cubic Th8C (Fm-3m, No. 225) was studied in r²SCAN, where its ρ_calc equals 11.64 g/cm³ and its energy of cohesion equals 6.19 eV atom⁻¹. tetragonal Ti5GaSb2 (I4/mcm, No. 140) was studied in r²SCAN, where its ρ_calc equals 6.50 g/cm³, its E_hull (compound itself excluded from the hull) equals -43 meV atom⁻¹, its energy of cohesion equals 4.52 eV atom⁻¹ and its DOS at the Fermi level equals 0.64 per eV per atom. hexagonal In2Pb (P6/mmm, No. 191) was studied in r²SCAN, where its ρ_calc equals 8.56 g/cm³, its energy of cohesion equals 2.51 eV atom⁻¹ and its DOS at the Fermi level equals 0.478 per eV per atom. orthorhombic SnBrF (Cmce, No. 64) was studied in r2SCAN+rVV10, where its ρ_calc equals 5.22 g/cm³, its E_hull (compound itself excluded from the hull) equals 9 meV atom⁻¹ and its energy of cohesion equals 3.59 eV atom⁻¹. Within r2SCAN+rVV10, orthorhombic NaLi2PH2 (Pmc21, No. 26) is found to have a ρ_calc of 1.51 g/cm³, an E_hull (compound itself excluded from the hull) of 54 meV atom⁻¹ and an energy of cohesion of 2.54 eV atom⁻¹. Within r²SCAN, tetragonal ZnNi(CN)4 (P42/mcm, No. 132) is found to have a ρ_calc of 2.13 g/cm³, an E_hull (compound itself excluded from the hull) of 239 meV atom⁻¹ and an energy of cohesion of 5.41 eV atom⁻¹. rhombohedral LuCrSe3 (R3c, No. 161) was studied in r2SCAN+rVV10, where its ρ_calc equals 6.68 g/cm³, its E_hull (compound itself excluded from the hull) equals 105 meV atom⁻¹ and its energy of cohesion equals 4.65 eV atom⁻¹. Within GGA-PBE, NiPd2Be2 (I4/mmm) is found to have a ρ_calc of 8.60 g/cm³, an E_hull (compound itself excluded from the hull) of 20 meV atom⁻¹, an energy of cohesion of 4.39 eV atom⁻¹ and a DOS at the Fermi level of 0.34 per eV per atom. PbScBr4F (C2/m) was studied in r2SCAN+rVV10, where its ρ_calc equals 5.20 g/cm³, its E_hull (compound itself excluded from the hull) equals 31 meV atom⁻¹ and its energy of cohesion equals 4.00 eV atom⁻¹. Within r²SCAN, tetragonal Y4Se5 (I4/m, No. 87) is found to have a ρ_calc of 5.30 g/cm³, an E_hull (compound itself excluded from the hull) of 9 meV atom⁻¹, an energy of cohesion of 5.38 eV atom⁻¹ and a DOS at the Fermi level of 0.34 per eV per atom. Within r2SCAN+rVV10, Ba2ZnSi2O7 (C2/c) is found to have a ρ_calc of 4.79 g/cm³, an E_hull (compound itself excluded from the hull) of -25 meV atom⁻¹ and an energy of cohesion of 6.02 eV atom⁻¹. In the lab, Ba2ZnSi2O7 (C2/c) shows a density of 4.75 g/cm³ (Eu-doped). tetragonal SrCd6Bi (P4/mmm, No. 123) was studied in GGA-PBE, where its ρ_calc equals 7.77 g/cm³, its E_hull (compound itself excluded from the hull) equals 66 meV atom⁻¹, its energy of cohesion equals 1.25 eV atom⁻¹ and its DOS at the Fermi level equals 0.40 per eV per atom. Within r²SCAN, NaCa2N (P-3m1) is found to have a ρ_calc of 1.83 g/cm³, an E_hull (compound itself excluded from the hull) of 5 meV atom⁻¹, an energy of cohesion of 3.18 eV atom⁻¹ and a DOS at the Fermi level of 0.31 per eV per atom. monoclinic FrHBr2 (C2/m, No. 12) was studied in GGA-PBEsol, where its ρ_calc equals 4.87 g/cm³. Within r²SCAN, NbRh2B2 (P31) is found to have a ρ_calc of 9.40 g/cm³, an E_hull (compound itself excluded from the hull) of -9 meV atom⁻¹, an energy of cohesion of 6.55 eV atom⁻¹ and a DOS at the Fermi level of 0.45 per eV per atom. monoclinic LaP5 (P21/m, No. 11) was studied in r²SCAN, where its ρ_calc equals 3.67 g/cm³, its E_hull (compound itself excluded from the hull) equals -14 meV atom⁻¹ and its energy of cohesion equals 4.17 eV atom⁻¹. orthorhombic MgCdSi2As4 (P2221, No. 17) was studied in r2SCAN+rVV10, where its ρ_calc equals 4.36 g/cm³, its E_hull (compound itself excluded from the hull) equals 0 meV atom⁻¹ and its energy of cohesion equals 3.43 eV atom⁻¹. Within r²SCAN, rhombohedral Sc2B2N (R-3m, No. 166) is found to have a ρ_calc of 3.94 g/cm³, an E_hull (compound itself excluded from the hull) of 21 meV atom⁻¹, an energy of cohesion of 6.44 eV atom⁻¹ and a DOS at the Fermi level of 0.20 per eV per atom. Within r²SCAN, B11 TiAg (P4/nmm, No. 129) is found to have a ρ_calc of 7.55 g/cm³, an E_hull (compound itself excluded from the hull) of -11 meV atom⁻¹, an energy of cohesion of 3.83 eV atom⁻¹ and a DOS at the Fermi level of 0.33 per eV per atom. monoclinic KHTeO3 (P21, No. 4) was studied in r2SCAN+rVV10, where its ρ_calc equals 3.71 g/cm³, its E_hull (compound itself excluded from the hull) equals 50 meV atom⁻¹ and its energy of cohesion equals 3.75 eV atom⁻¹. rhombohedral NaDyTi2O6 (R3, No. 146) was studied in GGA-PBEsol, where its ρ_calc equals 5.63 g/cm³. Within r²SCAN, orthorhombic AgNO2 (Imm2, No. 44) is found to have a ρ_calc of 4.76 g/cm³, an E_hull (compound itself excluded from the hull) of 102 meV atom⁻¹ and an energy of cohesion of 3.49 eV atom⁻¹. When it is measured, the density is 4.453 g/cm³. Within r²SCAN, tetragonal Zr2Nb5Zn (P4/mmm, No. 123) is found to have a ρ_calc of 7.88 g/cm³, an E_hull (compound itself excluded from the hull) of 18 meV atom⁻¹ and a DOS at the Fermi level of 1.21 per eV per atom. Within r2SCAN+rVV10, rhombohedral Ca2Si2Br (R-3m, No. 166) is found to have a ρ_calc of 3.11 g/cm³, an energy of cohesion of 4.10 eV atom⁻¹ and a DOS at the Fermi level of 0.307 per eV per atom. Within r²SCAN, monoclinic CuMn2InS4 (Pm, No. 6) is found to have a ρ_calc of 4.05 g/cm³, an E_hull (compound itself excluded from the hull) of 31 meV atom⁻¹ and an energy of cohesion of 3.92 eV atom⁻¹. tetragonal LiCa2CuSb4 (P-4m2, No. 115) was studied in GGA-PBEsol, where its ρ_calc equals 5.66 g/cm³ and its DOS at the Fermi level equals 0.43 per eV per atom. Sr2SiS4 (P21) was studied in r²SCAN, where its ρ_calc equals 3.18 g/cm³ and its energy of cohesion equals 4.69 eV atom⁻¹. Experiment gives Sr2SiS4 (monoclinic, P21/m) a density of 3.18 g/cm³ (direct density measurement). rhombohedral SrCO3 (R3m, No. 160) was studied in r2SCAN+rVV10, where its ρ_calc equals 3.93 g/cm³, its E_hull (compound itself excluded from the hull) equals 34 meV atom⁻¹ and its energy of cohesion equals 6.12 eV atom⁻¹. When SrCO3 (strontianite, Pnma) is measured, the density is 3.7 g/cm³ (298 K). orthorhombic Ag3AsS4 (Pmn21, No. 31) was studied in r2SCAN+rVV10, where its ρ_calc equals 5.02 g/cm³, its E_hull (compound itself excluded from the hull) equals 10 meV atom⁻¹ and its energy of cohesion equals 3.24 eV atom⁻¹. tetragonal CsI2F (P4/mmm, No. 123) was studied in r2SCAN+rVV10, where its ρ_calc equals 4.54 g/cm³, its E_hull (compound itself excluded from the hull) equals 26 meV atom⁻¹ and its energy of cohesion equals 2.62 eV atom⁻¹. LiOs2Be7Si2 (R3m) was studied in r²SCAN, where its ρ_calc equals 7.37 g/cm³, its energy of cohesion equals 4.80 eV atom⁻¹ and its DOS at the Fermi level equals 0.323 per eV per atom. HgIn2SiTe4 (I-42m) was studied in r2SCAN+rVV10, where its ρ_calc equals 6.58 g/cm³, its E_hull (compound itself excluded from the hull) equals 168 meV atom⁻¹ and its energy of cohesion equals 2.77 eV atom⁻¹.